{"formula": "amorphous HfO2 with 6.7 OH per nm², carrying the product of O-H* + RuCp2 → O-Ru(C5H5)* + CpH", "case": "reaction Ru(C5H5)* + H2 → RuH(C5H5)* + H* (with that H on an atom that held the fragment), surface cell area 1.19 nm²", "xc": "r²SCAN+rVV10", "remark": "one patch of a glass that a learned potential made", "length of the new H-O bond in the product [Å]": 1.03, "length of the new Ru-H bond in the product [Å]": 1.69}
{"formula": "amorphous Al2O3 with 7.2 OH per nm², carrying the product of O-H* + RuO4 → O-RuO3(OH)*", "case": "reaction RuO3(OH)* + H2 → (RuO3(OH)·H2)* (with its H-H bond parted), 1.11 nm² cell", "xc": "r²SCAN+rVV10", "remark": "one patch of a glass that a learned potential made; the slab has a lower form", "length of the new H-O bond in the product (shorter of two) [Å]": 0.97, "length of the new H-O bond in the product (longer of two) [Å]": 0.97}
{"formula": "hydroxylated monoclinic ZrO2(-111), with 4.5 bridging OH per nm²", "case": "reaction C4H12NSi* + H2O → C4H13NOSi + H* at a full inhibitor layer of bis(dimethylamino)dimethylsilane (bound by SiMe2(NMe2)2 + H* → SiC4H12N* + C2H7N; 2.3 per nm²), 1.33 nm² cell", "xc": "r²SCAN+rVV10", "length of the new H-O bond in the product [Å]": 0.96}
{"formula": "amorphous Ta2O5 surface with an OH density of 4.7 nm⁻²", "case": "reaction C4H9S* → C4H8 + S* + H* at a full inhibitor layer of butanethiol (bound by BuSH + OH* → C4H9S* + H2O; 3.1 per nm²), surface cell area 1.27 nm²", "xc": "r²SCAN+rVV10", "remark": "one patch of a glass that a learned potential made; the slab has a lower form", "length of the new H-O bond in the product [Å]": 0.97}
{"formula": "amorphous TiO2 with 4.1 OH per nm²", "case": "reaction O-H* + RuO4 → O-RuO3(OH)*, 1.46 nm² cell", "xc": "r²SCAN+rVV10", "remark": "one patch of a glass that a learned potential made", "length of the new H-O bond in the product [Å]": 0.97, "length of the new Ru-O bond in the product [Å]": 1.91}
{"formula": "amorphous InGaZnO4 surface with an OH density of 6.9 nm⁻²", "case": "reaction aniline → NHPh* + H* (by N-H scission), surface cell area 1.16 nm²", "xc": "r²SCAN+rVV10", "remark": "one patch of a glass that a learned potential made; the slab has a lower form", "length of the new H-O bond in the product [Å]": 0.97, "length of the new N-Ga bond in the product [Å]": 1.89}
{"formula": "amorphous SiO2 surface with an OH density of 4.1 nm⁻²", "case": "reaction Hhfac → hfac* + H* (by O-H scission, opening one of the surface's Si-O bonds; Hhfac = hexafluoroacetylacetone (enol)), surface cell area 1.45 nm²", "xc": "r²SCAN+rVV10", "remark": "one patch of a glass that a learned potential made; the slab has a lower form", "length of the new H-O bond in the product [Å]": 0.97, "length of the new O-Si bond in the product [Å]": 1.65}
{"formula": "amorphous Si3N4 surface with 4.3 NH2 nm⁻² and 4.3 NH nm⁻²", "case": "reaction N-H* + MoOF4 → N-MoF4(OH)*, surface cell area 1.16 nm²", "xc": "r²SCAN+rVV10", "remark": "its edge-sharing tetrahedra may be unusually reactive; one patch of a glass that a learned potential made; the slab has a lower form", "length of the new H-O bond in the product [Å]": 0.97, "length of the new Mo-N bond in the product [Å]": 1.91}
{"formula": "Cu2O(100) with 5.6 bridging OH per nm² (a model of copper's native oxide)", "case": "reaction C2H5O* → C2H4 + OH* at a full inhibitor layer of ethanol (bound by EtOH + OH* → C2H5O* + H2O; 5.6 per nm²), 1.43 nm² cell", "xc": "r²SCAN+rVV10", "length of the new H-O bond in the product [Å]": 0.97}
{"formula": "AlN(0001), with NH2 on three in four of the top Al atoms and NH3 on the rest, carrying the product of N-H* + RuO4 → N-RuO3(OH)*", "case": "reaction RuO3(OH)* + H2 → RuHO2(OH)2*, 1.00 nm² cell", "xc": "r²SCAN+rVV10", "remark": "other bonds change too; the polar slab has an unscreened field; the reference surface relaxed to a lower form; the surface rearranged as it relaxed", "length of the new H-O bond in the product [Å]": 0.97, "length of the new Ru-H bond in the product [Å]": 1.64}
{"formula": "wurtzite CoO(0001) with 5.7 bridging OH per nm² (a model of cobalt's native oxide)", "case": "reaction pyridine → C5H4N* + H* (by C-H scission), 1.40 nm² cell", "xc": "r²SCAN+rVV10", "remark": "other bonds change too", "length of the new H-O bond in the product [Å]": 0.97, "length of the new C-Co bond in the product [Å]": 1.99}